surface-bound CH₃C(CH₂)CH₃ on silicon-terminated Mo₅Si₃(110) was studied in r2SCAN+rVV10//rev-vdW-DF2 (remark: the same calculation in rev-vdW-DF2 missed its lab check), where its surface binding energy of the adsorbate, Eb (negative if bound) equals -1.50 eV and its formation energy referenced to gas-phase CH₄ and H₂ equals 2.20 eV. bis(N,N'-diisopropylacetamidinato)magnesium adsorbed on hydroxylated α-Al2O3(0001), with 15.3 bridging OH per nm² (undissociated, 0.73 molecules/nm²) was studied in rev-vdW-DF2//r2SCAN+rVV10 (remark: not checked against measurements), where its adsorption energy, negative when adsorption is favourable equals -1.38 eV. Within RPA@PBEsol//r2SCAN+rVV10, HCl on NH-terminated θ-TaN(0001), a complete NH layer occupying the next N sites (undissociated, 1.12 molecules/nm²) (remark: not checked against measurements; an idealized termination; at best metastable, as a reacted form is lower in r2SCAN+rVV10) is found to have an adsorption energy, negative when adsorption is favourable of -0.26 eV. Within rev-vdW-DF2//r2SCAN+rVV10, SiH3(NEt2) adsorbed on amorphous HfO2 with 6.7 OH per nm² (undissociated, 0.84 molecules/nm²) (remark: not checked against measurements; one small patch, and a learned potential made the glass) is found to have an adsorption energy, negative when adsorption is favourable of -0.87 eV. Within r2SCAN+rVV10, imidazole adsorbed on bare Mo(110) (undissociated, 0.89 molecules/nm²) (remark: this method missed its lab check) is found to have an adsorption energy, negative when adsorption is favourable of -2.57 eV. N2 adsorbed on Mo/N-terminated β-Mo2N(001) was studied in r2SCAN+rVV10//rev-vdW-DF2 (remark: the same calculation in rev-vdW-DF2 missed its lab check), where its surface binding energy of the adsorbate, Eb (negative if bound) equals -1.52 eV and its formation energy referenced to gas-phase NH₃ and H₂ equals 0.47 eV. Within rev-vdW-DF2, Ru(C6H6)(chd) adsorbed on Ru(0001) precovered with 7.5 H per nm² (1.59 nm² cell, chd: 1,3-cyclohexadiene) (remark: this method missed its lab check on clean surfaces) is found to have a surface binding energy of the adsorbate, Eb (negative if bound) of -1.61 eV and a weakening of adsorption relative to the clean surface (positive if weaker) of 0.15 eV. HCN adsorbed on the (010) surface of NiSi with mixed Ni/Si termination (lattice parameters b < a < c) was studied in optB88-vdW//rev-vdW-DF2 (remark: the same calculation in rev-vdW-DF2 missed its lab check), where its surface binding energy of the adsorbate, Eb (negative if bound) equals -1.76 eV and its reaction energy to form it from the gases CH₄, NH₃ and H₂ equals 1.34 eV. BF₃ on the (101) surface of α-cristobalite SiO₂ carrying 4.9 Si–CH₃ groups per nm² (undissociated, 0.61 molecules/nm²) was studied in r2SCAN+rVV10 (remark: not checked against measurements), where its adsorption energy, negative when adsorption is favourable equals -0.28 eV. (benzene)(1,3-cyclohexadiene)ruthenium adsorbed on Si(100)-(2×1), with one H on each dimer atom (coverage 0.85 per nm², intact) was studied in RPBE-D3//r2SCAN+rVV10 (remark: not checked against measurements), where its adsorption energy, negative when adsorption is favourable equals -0.55 eV. atomic I adsorbed on Si-terminated C54-TiSi2(111) was studied in RPBE//rev-vdW-DF2 (remark: the same calculation in rev-vdW-DF2 missed its lab check), where its surface binding energy of the adsorbate, Eb (negative if bound) equals -1.97 eV and its formation energy referenced to gas-phase HI and H₂ equals -0.93 eV. Within RPBE-D3//r2SCAN+rVV10, Zr(NMe2)4 adsorbed on β-Si3N4(0001) with 6.0 NH2 and 6.0 NH per nm² (undissociated, 0.67 molecules/nm²) (remark: not checked against measurements) is found to have an adsorption energy, negative when adsorption is favourable of -0.95 eV. Within r2SCAN+rVV10, Si(nPr)(OMe)3 adsorbed on bare Cu2O(111) (undissociated, 0.81 molecules/nm²) (remark: not checked against measurements) is found to have an adsorption energy, negative when adsorption is favourable of -1.99 eV. Within RPBE-D3//r2SCAN+rVV10, atomic H adsorbed on fluorinated β-Ga2O3(010), with 2.9 terminal F and 8.7 bridging F per nm² (coverage of 0.73 × 10¹⁴ cm⁻²) (remark: not checked against measurements; a self-trapped state could be lower; the gap nearly closes, so it's sensitive to the cell and method; the surface is metastable, as it has a lower form) is found to have an adsorption energy, negative when adsorption is favourable of -1.93 eV and an adsorption energy relative to ½ H₂ of 0.36 eV. Within ωB97M-V//r2SCAN+rVV10, HfCl4 adsorbed on hydroxylated anatase TiO2(001), with 4.7 terminal OH per nm² (coverage 0.78 per nm², intact) (remark: not checked against measurements; the real surface's reconstruction is left out) is found to have an adsorption energy, negative when adsorption is favourable of -1.68 eV. Within RPBE//rev-vdW-DF2, CF₄_ads on iridium (211) (remark: the same calculation in rev-vdW-DF2 missed its lab check) is found to have a surface binding energy of the adsorbate, Eb (negative if bound) of 0.09 eV and a reaction energy to form it from the gases HF, CH₄ and H₂ of 3.06 eV. Within r2SCAN+rVV10, SiH(NMe2)3 adsorbed on hydroxylated bixbyite Y2O3(111), with 3.1 bridging OH per nm² (undissociated, 0.52 molecules/nm²) (remark: not checked against measurements) is found to have an adsorption energy, negative when adsorption is favourable of -1.30 eV. SiMe3F adsorbed on bare Ge(100), with buckled dimers (p(2×2)) (undissociated, 0.78 molecules/nm²) was studied in RPBE-D3//r2SCAN+rVV10 (remark: the same calculation in r2SCAN+rVV10 missed its lab check), where its adsorption energy, negative when adsorption is favourable equals -0.36 eV. Within RPBE//rev-vdW-DF2, cyclic C(CHCH₃)CHCHCHCH adsorbed on Al-terminated RuAl(100) (remark: the same calculation in rev-vdW-DF2 missed its lab check) is found to have a surface binding energy of the adsorbate, Eb (negative if bound) of -1.41 eV and a formation energy referenced to gas-phase CH₄ and H₂ of 7.62 eV. CO adsorbed on the clean TiN(100) surface (undissociated, 0.86 molecules/nm²) was studied in r2SCAN+rVV10 (remark: this method missed its lab check; the program warned about an electronic state), where its adsorption energy, negative when adsorption is favourable equals -0.94 eV. AlMe2Cl on clean In₀.₅Ga₀.₅As(110) (undissociated, 0.69 molecules/nm²) was studied in HSE06-D3//r2SCAN+rVV10 (remark: the same calculation in r2SCAN+rVV10 missed its lab check; the alloy is an ordered stand-in; counts from the monomer, though the vapour can be largely dimers), where its adsorption energy, negative when adsorption is favourable equals -1.89 eV. Within optB88-vdW//rev-vdW-DF2, adsorbed CH₄ on Al/Sc-terminated Al₃Sc(111) (remark: the same calculation in rev-vdW-DF2 missed its lab check) is found to have a surface binding energy of the adsorbate, Eb (negative if bound) of -0.21 eV. PtF₅_ads on platinum (111) was studied in optB88-vdW//rev-vdW-DF2 (remark: the same calculation in rev-vdW-DF2 missed its lab check), where its surface binding energy of the adsorbate, Eb (negative if bound) equals -3.69 eV and its formation energy relative to Pt(s), HF(g) and H₂(g) equals 3.86 eV. Within ωB97M-V//r2SCAN+rVV10, AlMeCl2 adsorbed on a free monolayer of MoS2 (coverage 0.72 per nm², intact) (remark: not checked against measurements; counts from the monomer, though the vapour can be largely dimers) is found to have an adsorption energy, negative when adsorption is favourable of -0.69 eV. Within HSE06-D3//r2SCAN+rVV10, H₂O₂(ads) on bare monoclinic-phase ZrO₂(-111) (undissociated, 0.75 molecules/nm²) (remark: at best metastable, as a reacted form is lower in r2SCAN+rVV10) is found to have an adsorption energy, negative when adsorption is favourable of -1.41 eV. Within RPBE//rev-vdW-DF2, adsorbed SiI₃CH₂CHCH₂ on Co/Si-terminated CoSi(100) (remark: the same calculation in rev-vdW-DF2 missed its lab check) is found to have a surface binding energy of the adsorbate, Eb (negative if bound) of -0.53 eV and a formation energy with CH₄(g), SiH₄(g), HI(g) and H₂(g) as reference species of 0.95 eV. AlCl3 adsorbed on Al-terminated θ-CuAl2(001) was studied in rev-vdW-DF2 (remark: this method missed its lab check), where its surface binding energy of the adsorbate, Eb (negative if bound) equals -1.83 eV and its formation energy relative to Al(s), HCl(g) and H₂(g) equals -4.83 eV. Within RPBE//rev-vdW-DF2, SiH₃F adsorbed on Ru/Si-terminated CsCl-type RuSi(110) (remark: the same calculation in rev-vdW-DF2 missed its lab check; some starts fell apart, so it may be short-lived) is found to have a surface binding energy of the adsorbate, Eb (negative if bound) of -1.03 eV and a reaction energy to form it from the gases HF, SiH₄ and H₂ of -2.01 eV. Within vdW-DF2, SiMe3(NHSiMe3) adsorbed on bare CoSi2(111), ending in a Si-Co-Si trilayer (undissociated, 0.91 molecules/nm²) (remark: not checked against measurements) is found to have an adsorption energy, negative when adsorption is favourable of -0.57 eV. Within vdW-DF2, TiI₄ on an otherwise clean Cu(111) surface (undissociated, 1.14 molecules/nm²) (remark: the same calculation in r2SCAN+rVV10 missed its lab check) is found to have an adsorption energy, negative when adsorption is favourable of -0.75 eV. Within rev-vdW-DF2, CH₃NHCHCH₂_ads on nickel (111) (remark: this method missed its lab check) is found to have a surface binding energy of the adsorbate, Eb (negative if bound) of -1.54 eV and a reaction energy to form it from the gases CH₄, NH₃ and H₂ of 2.06 eV. Within RPBE-D3//r2SCAN+rVV10, atomic F adsorbed on fluorinated bixbyite In2O3(111), with 10.1 F per nm² (coverage of 0.56 × 10¹⁴ cm⁻²) (remark: not checked against measurements; the gap nearly closes, so it's sensitive to the cell and method; one of several forms of this termination; a bond of the surface opens) is found to have an adsorption energy, negative when adsorption is favourable of -1.72 eV and an adsorption energy relative to ½ F₂ of -0.74 eV.